DFT results

Task: estimate the LAK ΔSCF on r2SCAN geometries result for an In atom (with a share of the trapped electrons; neighbours O at 2.06, 2.09 and 2.13 Å; nearest metal Zn at 2.76 Å; 1.78 Å from the defect) at an O vacancy (charge 0; the missing O was bonded to 1 In and 2 Zn; nearest metals Zn at 1.6 Å, Zn at 1.7 Å, In at 1.8 Å, Zn at 2.8 Å and In at 3.0 Å) in amorphous In-Ga-Zn oxide (In:Ga:Zn = 1:1:4) (remark: not checked against measurements; a learned potential made the glass).
Answer: ΔBE(In 3d) relative to the In mean in the defect-free film -0.60 eV

Task: estimate the PBEsol ΔSCF on r2SCAN geometries result for a Pd dopant on a Ga site (PdGa) in CuAu-I ordered In₀.₅Ga₀.₅As (In and Ga in alternate (001) planes (the real alloy is mostly random), charge +1, atom: In with 4 As at 2.63 to 2.67 Å, 4.0 Å from the defect) (remark: such values missed their lab check, which had only other elements; one k-point can split like atoms by about 0.3 eV).
Answer: In 3d core-level shift relative to the perfect crystal 0.09 eV

Task: estimate the HSE06 ΔSCF on r2SCAN geometries result for an In atom (neighbours O at 2.00, 2.06, 2.14, 2.19 and 2.33 Å; nearest metal Zn at 2.84 Å; 2.23 Å from the defect) at an O vacancy (charge +2; the missing O was bonded to 2 In and 1 Ga; nearest metals Ga at 2.0 Å, In at 2.2 Å, In at 2.5 Å, Ga at 3.3 Å and Zn at 3.6 Å) in amorphous mixed oxide of indium, gallium and zinc in the atomic proportions 2:1:2 (remark: not checked against measurements; a learned potential made the glass; includes a lasting rearrangement of the glass; without the cell's charged background, about 0.2 eV higher per unit of positive charge).
Answer: ΔBE(In 3d) relative to the In mean in the defect-free film 0.43 eV

Task: estimate the r2SCAN ΔSCF result for an In atom (with a share of the trapped electrons; neighbours O at 2.03, 2.15 and 2.17 Å; nearest metal Zn at 2.50 Å; 1.77 Å from the defect) at an O vacancy with one H 3.4 Å away (charge -1; as H on metal; the missing O was bonded to 4 Zn; the metals nearest to the vacant site are In at 1.8 Å, Zn at 1.9 Å, Zn at 1.9 Å, Zn at 2.7 Å and Zn at 3.1 Å) in amorphous In-Zn-O with In:Zn = 1:3 (remark: not checked against measurements; a learned potential made the glass; it may ionize in a larger cell; metals trap two of the electrons, and in HSE06 such forms are almost never as stable as charge +1; without the cell's charged background, about 0.2 eV higher per unit of positive charge).
Answer: ΔBE(In 3d) relative to the In mean in the defect-free film -0.33 eV

Task: estimate the HSE06 ΔSCF on r2SCAN geometries result for an In atom (with a share of the trapped electrons; neighbours O at 2.09, 2.23, 2.23 and 2.42 Å; nearest metal Zn at 2.74 Å; 4.04 Å from the defect) at interstitial H (charge -1; as a hydroxyl; nearest metals Zn at 2.2 Å, In at 2.4 Å, Zn at 2.4 Å, Zn at 2.7 Å and Zn at 3.0 Å) in amorphous mixed oxide of indium, gallium and zinc in the atomic proportions 1:1:2 (remark: not checked against measurements; a learned potential made the glass; it may ionize in a larger cell; metals trap two of the electrons, and in HSE06 such forms are almost never as stable as charge +1; without the cell's charged background, about 0.2 eV higher per unit of positive charge).
Answer: ΔBE(In 3d) relative to the In mean in the defect-free film -0.82 eV

Q: What does HSE06 ΔSCF on r2SCAN geometries give for an In atom (neighbours O at 2.09, 2.12, 2.13, 2.18 and 2.21 Å; nearest metal Ga at 3.02 Å) in amorphous In-Ga-O with In:Ga = 2:1 (defect-free quenched configuration #7) (remark: not checked against measurements; a learned potential made the glass)?
A: The ΔBE(In 3d) relative to the In mean in the defect-free film is 0.15 eV.

Q: What does r2SCAN ΔSCF give for an In atom (neighbours O at 2.01, 2.07, 2.07, 2.24 and 2.44 Å; nearest metal Ga at 3.05 Å; 2.74 Å from the defect) at interstitial H (charge +1; as a hydroxyl; nearest metals Zn at 2.5 Å, Ga at 2.6 Å, In at 2.6 Å, In at 2.7 Å and In at 2.7 Å) in amorphous mixed oxide of indium, gallium and zinc in the atomic proportions 2:3:1 (remark: not checked against measurements; a learned potential made the glass; without the cell's charged background, about 0.2 eV higher per unit of positive charge)?
A: The ΔBE(In 3d) relative to the In mean in the defect-free film is 0.19 eV.

Task: estimate the HSE06 ΔSCF on r2SCAN geometries result for an In atom (neighbours O at 2.02, 2.11, 2.12, 2.17 and 2.18 Å; nearest metal Zn at 2.92 Å) in amorphous mixed oxide of indium, gallium and zinc in the atomic proportions 10:1:1 (defect-free quenched configuration #5) (remark: not checked against measurements; a learned potential made the glass).
Answer: ΔBE(In 3d) relative to the In mean in the defect-free film -0.04 eV